Simulation summary

Bi2GeTe4, atomically thin sheet by HSE06@PBE (remark: doubtful) => IP 4.85 eV